Simulation summary

r2SCAN + SOC run on Nb6MnGa2 (P-62m, #189) finished: anisotropy constant K = -0.15 MJ/m³, MCA energy = -0.14 meV per magnetic atom
r2SCAN + SOC run on Zr3Fe8Ga (R3m, #160) finished: anisotropy constant K = -0.19 MJ/m³, MCA energy = -0.026 meV per magnetic atom
r2SCAN + SOC run on HfTi2Fe3 (P4/mmm, #123) finished: anisotropy constant K = 0.018 MJ/m³, MCA energy = 0.0094 meV per magnetic atom
r2SCAN + SOC run on Ca2Co2Ga (Immm, #71) finished: anisotropy constant K = 0.22 MJ/m³, MCA energy = 0.066 meV per magnetic atom
r2SCAN + SOC run on TiCo2Zn (Fm-3m, #225) finished: anisotropy constant K = -0.82 MJ/m³, MCA energy = -0.12 meV per magnetic atom
r2SCAN + SOC run on marcasite-type CoSe2 finished: anisotropy constant K = 0.28 MJ/m³, MCA energy = 0.090 meV per magnetic atom, μ₀H_a = 3.1 T, magnetic hardness parameter κ = 2.64, upper limit of the energy product = 10 kJ/m³
r2SCAN + SOC run on Zr2Co2In (Cmmm, #65) finished: anisotropy constant K = 0.48 MJ/m³, MCA energy = 0.13 meV per magnetic atom
r2SCAN + SOC run on La2MgNi16 (R3m, #160) finished: anisotropy constant K = 0.97 MJ/m³, MCA energy = 0.093 meV per magnetic atom, μ₀H_a = 7.5 T, magnetic hardness parameter κ = 3.41, upper limit of the energy product = 21 kJ/m³
r2SCAN + SOC run on Ni5Ir2Ga (Fmmm, #69) finished: anisotropy constant K = 5.73 MJ/m³, MCA energy = 0.49 meV per magnetic atom, μ₀H_a = 27 T, magnetic hardness parameter κ = 4.99, upper limit of the energy product = 58 kJ/m³
r2SCAN + SOC run on Ti5MnCo6 (Cmmm) finished: anisotropy constant K = 0.011 MJ/m³, MCA energy = 0.0016 meV per magnetic atom, μ₀H_a = 0.044 T, magnetic hardness parameter κ = 0.18, upper limit of the energy product = 21 kJ/m³
r2SCAN + SOC run on B2 CoGa finished: anisotropy constant K = -0.071 MJ/m³, MCA energy = -0.010 meV per magnetic atom
r2SCAN + SOC run on ScMn4P2 (P42/mnm, #136) finished: anisotropy constant K = 0.56 MJ/m³, MCA energy = 0.082 meV per magnetic atom